Calculated properties

| formula | space group | functional | formation energy per atom [eV atom⁻¹] |
|---|---|---|---|
| CaZn3S2Se2 | R3m | MACE-MPA-0+D3(BJ) (machine-learned potential) | -0.96 |